According to DFT-PBEsol, Pd2HfSi (space group P6_3/mmc, hexagonal) (on the lattice of HfPd2Al) has a resistivity at 300 K of 42.5 μΩ cm.
At the DFT (r2SCAN) level, ZrY3O (space group Pm-3m, cubic) shows a resistivity at 300 K of 52.2 μΩ cm.
At the DFT (r2SCAN) level, Zn2Ba (space group P6/mmm, hexagonal) shows a resistivity at 300 K of 32.9 μΩ cm.
At the DFT-PBEsol level, In2Cu2AuPdZr2 (space group P-4m2, tetragonal) (on the lattice of Zr2PdNiCu2In2) shows a resistivity at 300 K of 17.7 μΩ cm.
According to DFT-PBEsol, Al3AgCo2 (space group P4/mmm, tetragonal) has a resistivity at 300 K of 11.3 μΩ cm.
At the DFT-PBEsol level, AuRu (space group P-3m1, trigonal) shows a resistivity at 300 K of 15.9 μΩ cm.
At the DFT-PBEsol level, InZnCa (space group C2/m, monoclinic) shows a resistivity at 300 K of 23.1 μΩ cm.
According to DFT (r2SCAN), CaAlSi (space group P4/nmm) has a resistivity at 300 K of 26.6 μΩ cm.
According to DFT-PBEsol, Ta3NbSi2 (space group Fmm2, orthorhombic) (on the lattice of HfTa3Si2) has a resistivity at 300 K of 44.3 μΩ cm.
At the DFT-PBEsol level, Ta4Mo (space group I4/m) shows a resistivity at 300 K of 15.7 μΩ cm.
According to DFT (r2SCAN), CdNi4Sc (space group F-43m, cubic) (on the lattice of ScNi4Zn) has a resistivity at 300 K of 10.4 μΩ cm.
At the DFT (r2SCAN) level, Ni6TiSi4 (space group P-6m2, hexagonal) shows a resistivity at 300 K of 52.3 μΩ cm.
At the DFT-PBEsol level, Zn2Cu2ZrSr (space group P-3m1, trigonal) (on the lattice of SrZrPt2Zn2) shows a resistivity at 300 K of 33.4 μΩ cm.
According to DFT-PBEsol, Zr3TiIn2C2 (space group P3m1) has a resistivity at 300 K of 14.4 μΩ cm.
According to DFT-PBEsol, Cu2IrTa (space group I4/mmm, tetragonal) has a resistivity at 300 K of 28.4 μΩ cm.
According to DFT-PBEsol, Zr2HfTi (space group Cmmm, orthorhombic) has a resistivity at 300 K of 42.3 μΩ cm.